First-principles data

| Formula | Space group | Case | Functional | ΔE_f [eV] |
|---|---|---|---|---|
| V3Pt4Ni | Pmmm | neutral antisite vanadium on the nickel sublattice, 32-atom host supercell, chemical potentials taken from the elemental phases | r2SCAN | -0.9 |
| RuAgO3 | Pmmm | v_{O}^{0} (4-fold site), 30-atom host supercell, chemical potentials taken from the elemental phases | r2SCAN | 2.5 |